Calculated properties

## Mn4CuAl5 (P4/mmm, no. 123)
PET-OMat-S (machine-learned potential) results
incompressibility: 137 GPa